Crystal & Symmetry & Method & Remark & Top optical phonon [cm⁻¹] \\
\hline
cubic Mn$_4$ScZr & F$\bar{4}$3m & SevenNet-l3i5 (machine-learned potential) & without LO-TO splitting & 298 \\